Formula & Space group & Case & Theory & Remark & Result \\
\hline
BPSe$_{4}$(100) surface & I$\bar{4}$ & film 11.2 angstroms in thickness & r2SCAN+rVV10 & - & EA 4.05 eV \\
Ni$_{2}$Nb$_{3}$(110) surface & I4/mmm & film 4.5 angstroms in thickness & r²SCAN & - & electronic density of states near the Fermi level (within about 0.2 eV) 1.153 states/eV per atom \\
NiRh$_{2}$ & Pmmn & - & r2SCAN+rVV10 & - & magnetization M 0.51 μB per atom \\
IrMn$_{2}$N & P$\bar{6}$m2 & - & r²SCAN & doubtful: a missing or small moment may come from starting with too little spin, or none & heat of formation -0.10 eV atom⁻¹ \\